Computed values

PBEsol+U+V (each end's U and V by linear response) predicts that LiVSi2O6 clinopyroxene (space group C2/c) has an average voltage for full Li extraction (PBEsol+U+V) of 3.93 V.